DFT results

## ordered Zr2Fe2Al0.5Ga0.5 (#12)
SevenNet-l3i5 (machine-learned potential) results
bulk modulus B: 130 GPa

## HfZrCN (#187)
PET-MAD-S 1.6 (machine-learned potential) results
bulk modulus B: 218 GPa

## Mg2Cd3S3Se2 (R3m)
BLYP results
bulk modulus B: 50 GPa

## LiCaAs (P-6m2)
PET-MAD-S 1.6 (machine-learned potential) results
bulk modulus B: 45 GPa

## gallium monoarsenide
AFQMC results
bulk modulus B: 86 GPa
expt.: bulk modulus 75 GPa (cubic)

## Bi2O2Se (I4/mmm)
PBEsol results
bulk modulus B: 87 GPa

## NaLaSeS (#12)
PBEsol results
bulk modulus B: 38 GPa

## CoIrPt8 (P4/m)
PBEsol results
bulk modulus B: 289 GPa

## BaMg (#221)
PET-OMAD-S (machine-learned potential) results
bulk modulus B: 16 GPa

## ordered ZrAl0.5In0.5 (#47)
HSE06 results
bulk modulus B: 106 GPa

## PbSnSeS (#12)
MACE-MPA-0 (machine-learned potential) results
bulk modulus B: 48 GPa

## ZnAlPSe (R3m)
PET-OMat-S (machine-learned potential) results
bulk modulus B: 68 GPa

## TiRuAgPt (Pmmm)
PBEsol results
bulk modulus B: 224 GPa

## Mg2SnSiO6 (C2/m)
PET-OMAD-S (machine-learned potential) results
bulk modulus B: 167 GPa

## SnGeBi2S5 (#160)
rVV10 results
bulk modulus B: 35 GPa

## ordered AgGaSe0.5Te1.5 (#5)
HSEsol results
bulk modulus B: 53 GPa